| formula | space group | system | functional | remark | average lateral strain [%] |
|---|---|---|---|---|---|
| beta-Si₃N₄ | P6₃/m, No. 176 | under uniaxial strain of +1% in the [0001] direction | r2SCAN meta-GGA | - | -0.179 |
| T-YNbO₄ | - | under uniaxial strain of +1.5% in the [001] direction | r2SCAN meta-GGA | - | -0.267 |
| ZrAl₂ | P6/mmm, No. 191 | under uniaxial strain of -3% in the [11̄00] direction | r2SCAN meta-GGA | - | 0.803 |
| InFeB₂O₆ | R3̄, No. 148 | under uniaxial strain of +1% in the [112̄0] direction | HSE06 hybrid DFT | not the ground state | -0.330 |
| GaAlN₂ | R3̄m, No. 166 | under uniaxial strain of +2.25% in the [0001] direction | r2SCAN meta-GGA | - | -0.216 |
| MgZnS₂ | I4̄2d, No. 122 | under uniaxial strain of +3% in the [110] direction | HSE06 hybrid DFT | - | -1.009 |
| Ga2AsSb | P3m1 | +2.4% uniaxial strain along [11-20] | r2SCAN meta-GGA | - | -0.552 |
| MgPb₃SnS₅ | R3m, No. 160 | under uniaxial strain of -2.4% in the [0001] direction | r2SCAN meta-GGA | - | 0.836 |
| O1-NiO₂ | P3̄m1, No. 164 | under uniaxial strain of +0.75% in the [11̄00] direction | r2SCAN+D3(BJ) | - | -0.219 |
| HfZrRu₂Sb₂ | P4̄m2, No. 115 | under uniaxial strain of -1.2% in the [110] direction | r2SCAN meta-GGA | - | 0.394 |
| SiO₂ | I4̄2d, No. 122 | under uniaxial strain of +1% in the [110] direction | r2SCAN meta-GGA | - | 0.004 |
| InGa₄As₂Sb₃ | R3m, No. 160 | under uniaxial strain of -0.75% in the [0001] direction | r2SCAN meta-GGA | - | 0.148 |
| CaLa₂Ga₃ | P4/mmm, No. 123 | under uniaxial strain of -1.2% in the [001] direction | r2SCAN meta-GGA | - | 0.487 |
| Bi2Te3-type In₂Te₃ | - | under uniaxial strain of +2.4% in the [0001] direction | r2SCAN+D3(BJ) | - | -0.375 |
| InAlN2 | I-42d | -1% uniaxial strain along [001] | r2SCAN meta-GGA | - | 0.366 |
| lonsdaleite Ge | - | under uniaxial strain of +1.5% in the [11̄00] direction | r2SCAN meta-GGA | - | -0.252 |
| body-centered tetragonal In | - | under uniaxial strain of -0.8% in the [110] direction | r2SCAN meta-GGA | - | 0.247 |
| ZnTe | P6₄22, No. 181 | under uniaxial strain of +0.75% in the [0001] direction | HSE06 hybrid DFT | - | -0.235 |
| tetragonal SiS2 | I-42d | +0.75% uniaxial strain along [110] | r2SCAN meta-GGA | - | -0.172 |
| KGeO6I | P312 | +1.2% uniaxial strain along [1-100] | r2SCAN meta-GGA | - | -0.384 |
| Cd₂Hg₄STe₅ | P3m1, No. 156 | under uniaxial strain of +0.5% in the [11̄00] direction | r2SCAN meta-GGA | - | -0.192 |
| 2H-MoTe₂ | P6₃/mmc, No. 194 | under uniaxial strain of +1% in the [112̄0] direction | r2SCAN+rVV10 | - | -0.229 |
| Ga₂AlNP₂ | I4̄m2, No. 119 | under uniaxial strain of -1.5% in the [001] direction | r2SCAN meta-GGA | - | 0.494 |
| rhombohedral GeTe | - | under uniaxial strain of +1% in the [112̄0] direction | r2SCAN meta-GGA | - | -0.318 |
| Hf₂Ge | I4/mcm, No. 140 | under uniaxial strain of +0.5% in the [110] direction | r2SCAN meta-GGA | - | -0.115 |
| CdHg5S4Te2 | P3m1 | +3% uniaxial strain along [11-20] | r2SCAN meta-GGA | - | -1.127 |
| Ba₃Lu₄O₉ | R3, No. 146 | under uniaxial strain of -0.75% in the [11̄00] direction | r2SCAN meta-GGA | - | 0.222 |
| In₃NAs₂ | P3m1, No. 156 | under uniaxial strain of +3% in the [0001] direction | DFT (PBEsol) | - | -0.851 |
| SrCaZrPbO₆ | R3, No. 146 | under uniaxial strain of -1.6% in the [11̄00] direction | r2SCAN meta-GGA | - | 0.549 |
| D022 VPt3 | I4/mmm | +1.5% uniaxial strain along [110] | r2SCAN meta-GGA | - | -0.387 |
| HfZr4S3Se7 | P3m1 | +1% uniaxial strain along [11-20] | r2SCAN+D3(BJ) | - | -0.196 |
| Na2HgSiS4 | I-42m | -3% uniaxial strain along [110] | HSE06 hybrid DFT | - | 0.697 |